Calculated properties

Compound & Theory & Remark & d(ad–F), shortest, most stable site [Å] & Height above the topmost atom of the clean surface at the most stable adsorption site [Å] & abs(μ$_{spin}$) on the adatom (Hirshfeld, lowest site) [μ_B] \\
\hline
adsorbed Ga monomer on fully F-capped Si(111) (one F per topmost Si) & r²SCAN+rVV10 & may depend on the cell and k-mesh; an idealized termination & 2.36 & 1.27 & 0.00 \\